Simulation summary

We ran PET-OMAD-S (machine-learned potential) on TiSiC2 (space group P63mc) and found that its G_Hill is 77.32 GPa, its E_VRH is 203.1 GPa, its single-crystal elastic constant C11 is 319.7 GPa, its single-crystal elastic constant C12 is 105.3 GPa, its single-crystal elastic constant C13 is 122.9 GPa and its single-crystal elastic constant C33 is 289.9 GPa.
We ran r2SCAN on MgSnP2 (space group I-42d) and found that its G_Hill is 29.84 GPa, its E_VRH is 77.39 GPa, its single-crystal elastic constant C11 is 89.58 GPa, its single-crystal elastic constant C12 is 49.18 GPa and its single-crystal elastic constant C13 is 51.69 GPa.